short-circuited TiN(111)/Al₀.₆₇Sc₀.₃₃N(0001)/TiN(111) capacitor with a wurtzite film and Ti-terminated electrodes, 8 cation planes thick, ordered alloy with zigzag chains of the rarer cation, rock-salt TiN strained to fit the film, abrupt single-domain model, polarized from bottom to top, with one added N atom in the layer of cation plane 6 from the bottom, one per 55 Å², neutral cell, planes counted from the interface that the polarization points away from
functional: r2SCAN+rVV10
remark: not checked against measurements; the electrode is strained by up to 5.6%
density of states at the Fermi level in cation plane 1: 0.073 per eV per cation
density of states at the Fermi level in cation plane 2: 0.0068 per eV per cation
density of states at the Fermi level in cation plane 3: 0.00082 per eV per cation
density of states at the Fermi level in cation plane 4: 0.00019 per eV per cation
density of states at the Fermi level in cation plane 5: 0.00079 per eV per cation
density of states at the Fermi level in cation plane 6: 0.0022 per eV per cation